## hydroxylated monoclinic HfO2(-111) surface (2.3 terminal OH/nm², 2.3 bridging OH/nm²), Hf atom (in C2H6HfO2; bonded to 2 O, and to 3 O of the surface) of the adsorbed product of the step O-H* + O-Hf(OMe)3* → (O)2Hf(OMe)2* + MeOH (earlier: Hf(OMe)4 monomer binds at O-H and loses OMe as MeOH), 0.76 nm⁻² coverage
HSE06 ΔSCF on r²SCAN+rVV10 geometries results
remark: not checked against measurements; the product may have lower forms; less sure for a transition metal in a compound
core-level Hf 4f7/2 binding-energy shift (relative to Hf bonded to 4 O in gaseous Hf(OMe)4): -0.46 eV

## α-cristobalite SiO2(101) with 4.9 single silanols per nm², Hf atom (in C3H7Cl2HfO; bonded to O and 2 Cl, and to 2 O of the surface) of the adsorbed product of the step O-HfCl3* + iPrOH → O-HfCl2(OiPr)* + HCl (earlier: HfCl4 binds at O-H and loses Cl as HCl), coverage 0.61 per nm²
PBEsol ΔSCF on r²SCAN+rVV10 geometries results
remark: not checked against measurements; the product may have lower forms; less sure for a transition metal in a compound
Hf 4f7/2 BE shift from Hf with 4 bonded Cl neighbors in HfCl4 vapor: -1.58 eV